cesium potassium sulfide (CsKS) [F-43m] was studied in DFT-r2SCAN, where its lowest optical phonon at the zone centre (negative if imaginary) equals 88.02 cm⁻¹.